orthorhombic ZrNbB₄ (Pmma), superlattice with a 2 + 2 repeat | SCAN | formation energy -0.86 eV atom⁻¹
cubic Rb₂SrOsO₆ (Fm3̄m) | PBEsol (remark: doubtful: two programs disagree under PBEsol) | theoretical lowest direct band-gap energy E_dir 1.080 eV
TiPt5 (Cmmm) | SevenNet-l3i5 (machine-learned potential) | G_Hill 64.08 GPa | E_VRH 175.9 GPa | Hill-averaged Poisson ratio 0.373 | vL (polycrystal) 4.158 km/s | vt (polycrystal) 1.873 km/s | Debye temperature from elastic wave velocities 252.2 K
rhombohedral ordered Hg₀.₂Zn₀.₈S₀.₄Se₀.₆ (R3m) | HSE06 | a-axis length 4.020 Å | lattice parameter c 49.34 Å | density ρ 5.504 g cm⁻³ | average nearest-neighbor distance 2.421 Å
cubic HfRhCuSn (F4̄3m) | PBEsol | softest optical mode frequency at q = 0 (negative if unstable) 104.2 1/cm
rhombohedral ordered Mg₀.₅Zn₀.₅O (R3̄m) | RPA@r2SCAN | formation energy -2.35 eV atom⁻¹
trigonal RbLi₂ScAs₂ (P3̄m1) | LDA | average electron effective mass 0.59 m₀
RbTlO (R3m) | MACE-MPA-0 (machine-learned potential) | softest optical mode frequency at q = 0 (negative if unstable) 56.73 1/cm
Ti2NbMg (P4/mmm) | r2SCAN | in-plane ρ0 × λ (⊥ c) 8.958 10⁻¹⁶ Ω m² | c-axis resistivity–mean free path product 13.97 10⁻¹⁶ Ω m²
tetragonal ordered WTiGe₀.₅Si₃.₅ (P4mm) | PBEsol | theoretical E_gap 0.00 eV
Zr2CS MAX phase (P63/mmc), +3% biaxial strain in the (10-10) plane | r2SCAN | average DOS within approximately ±0.2 eV of the Fermi level 0.207 states/eV per atom | elastic strain energy 29.96 meV per atom | mean biaxial stress (tension positive) 9.889 GPa
tetragonal LaPtNAs (P4/nmm) | r2SCAN | average DOS within approximately ±0.2 eV of the Fermi level 0.381 states/eV per atom